rev-vdW-DF2 gives MnGeTe$_3$ (space group R$\bar{3}$) (without spin polarization) a unit-cell parameter a of 6.948 angstrom, a c lattice constant of 17.69 angstrom, a calculated density of 6.875 g cm⁻³ and a mean nearest-neighbor separation of 2.577 angstrom.
rev-vdW-DF2+SOC predicts that ordered CoNiGe$_{0.5}$Si$_{0.5}$ (space group P4mm) has a near-Fermi-level density of states (DOS, window half-width ≈ 0.2 eV) of 1.169 states/eV per atom and a maximum local spin moment of 0.030 μB.
HSE predicts that La5PSb4 (space group I4/mmm) (remark: doubtful: it includes the strain energy of another functional's geometry) has an enthalpy of formation of -1.5 eV per atom.
rSCAN predicts that Ta$_2$MoMn (space group Fm$\bar{3}$m) has a V/N of 15 Å³ per atom.
GGA-PBEsol gives Co4NiCu5 (space group Cm) (+2.4% biaxial strain in the (100) plane) a total magnetic moment per atom of 0.7 μB per atom.
LAK predicts that fluorite-type PtAl2 (space group Fm-3m) (-1% uniaxial strain along [111]) has a near-Fermi-level density of states (DOS, window half-width ≈ 0.2 eV) of 0.375 states/eV per atom, an average electron speed at the Fermi level of 10.42 10⁵ m/s, a strain energy of 0.867 meV atom⁻¹ and a σ$_{uniaxial}$ (tensile > 0) of -1.518 GPa.
r²SCAN predicts that RuPtCoAl3 (space group P4mm) (+3% biaxial strain in the (001) plane, other dimensions held) has a near-Fermi-level density of states (DOS, window half-width ≈ 0.2 eV) of 0.298 states/eV per atom, a spin polarization near the Fermi level of -2.54 % and a maximum local spin moment of 0.783 μB.
GGA-PBEsol gives MoAl$_5$ (space group P6$_3$22) an enthalpy of formation of -0.2 eV per atom.
LC-ωPBE gives K$_2$CdSiS$_4$ (space group I$\bar{4}$2m) (in the Ag$_2$CdSiS$_4$ lattice) a calculated lowest direct bandgap of 8.774 eV.
r²SCAN gives WAu$_4$ (space group I4/m) (+2% [100] uniaxial strain) a c lattice constant of 4.142 angstrom, a calculated density of 18.90 g cm⁻³, a mean nearest-neighbor separation of 2.824 angstrom, a min. W–1NN distance of 2.840 angstrom, a longest center-to-vertex distance in the W coordination polyhedron of 2.903 angstrom and an average transverse strain of -0.872 %.
HSE gives BaEu$_2$Cu$_6$Al$_3$ (space group C2/m) (+1.2% isotropic strain within the (010) plane) a calculated band gap of 0.0 eV.
GGA-PBEsol gives Hf$_5$Au$_3$ (space group P4/mmm) an enthalpy of formation of -0.4 eV per atom.
PET-MAD-S 1.6 (machine-learned potential) predicts that RaMgAsH (space group P3m1) has a G$_H$ of 19.85 GPa, an isotropic Young's modulus in the Voigt–Reuss–Hill (VRH) scheme of 51.10 GPa, a stiffness matrix element C11 of 80.46 GPa, a stiffness matrix element C12 of 34.02 GPa, a stiffness matrix element C13 of 27.32 GPa and a stiffness matrix element C33 of 43.13 GPa.
rVV10 predicts that BiSe$_2$ (bismuth diselenide) (space group P$\bar{1}$) (under 2 GPa) (remark: doubtful: the gap is so narrow that the bands may be inverted) has an electron effective mass of 0.10 m_0.
rev-vdW-DF2 predicts that rhombohedral CrCl3 (space group R-3) (remark: doubtful) has an electron effective mass of 2.52 m_0.
r²SCAN gives LuSF (space group R-3m) (+2.25% shear strain between [0001] and [11-20]) a hole eff. mass (directional harmonic avg.) of 0.551 m_0, a strain energy of 0.884 meV atom⁻¹ and a shearing stress (τ) of 0.687 GPa.